With r2SCAN, we obtain for Ag1 Ir1 S2 in P-3m1 a crystal density of 8.625 g/cm^3, an average nearest-neighbor distance of 2.509 angstrom, a lattice constant a of 3.634 angstrom, a c-axis length of 6.129 angstrom and a mean Ag-site bond distance (CN = 8) of 2.887 angstrom.

Calculations on ScTaO4 in Cmmm with HSE06 yield a crystal density of 6.775 g/cm^3, an average nearest-neighbor distance of 1.993 angstrom, a lattice constant a of 6.643 angstrom, a cell length b of 6.864 angstrom, a c-axis length of 3.117 angstrom and a mean Sc-site bond distance (CN = 6) of 2.103 angstrom.

Calculations on O1 Si1 Sr3 in Imma with r2SCAN yield a crystal density of 3.983 g/cm^3, an average nearest-neighbor distance of 2.669 angstrom, a lattice constant a of 7.106 angstrom, a cell length b of 10.08 angstrom, a c-axis length of 7.148 angstrom and a mean Si-site bond distance (CN = 12) of 3.572 angstrom.

Calculations on K2ScInI4Br2 in P-1 with r2SCAN yield a crystal density of 3.681 g/cm^3, an average nearest-neighbor distance of 2.946 angstrom, a lattice constant a of 7.622 angstrom, a cell length b of 8.238 angstrom, a c-axis length of 8.331 angstrom and a mean K-site bond distance (CN = 7) of 3.615 angstrom.

Calculations on Hg2SeTe in I-42d with r2SCAN yield a crystal density of 7.758 g/cm^3, an average nearest-neighbor distance of 2.732 angstrom, a lattice constant a of 6.387 angstrom, a c-axis length of 12.76 angstrom and a mean Hg-site bond distance (CN = 4) of 2.766 angstrom.

Calculations on Co1 Li3 O4 in Cmmm with r2SCAN (remark: not the ground state) yield a crystal density of 3.757 g/cm^3, an average nearest-neighbor distance of 1.896 angstrom, a lattice constant a of 5.710 angstrom, a cell length b of 7.856 angstrom, a c-axis length of 2.833 angstrom and a mean Co-site bond distance (CN = 6) of 1.860 angstrom.

With r2SCAN, we obtain for Ge1 Nb1 V4 in Cmmm a crystal density of 7.156 g/cm^3, an average nearest-neighbor distance of 2.577 angstrom, a lattice constant a of 4.274 angstrom, a cell length b of 12.47 angstrom, a c-axis length of 3.216 angstrom and a mean nearest-neighbour (NN) distance of vanadium for a coordination number of 8 of 2.641 angstrom.

Calculations on TaAl in Cmcm with PBEsol yield a crystal density of 10.55 g/cm^3, an average nearest-neighbor distance of 2.654 angstrom, a lattice constant a of 2.894 angstrom, a cell length b of 10.44 angstrom, a c-axis length of 4.330 angstrom and a mean Al-site bond distance (CN = 2) of 2.602 angstrom.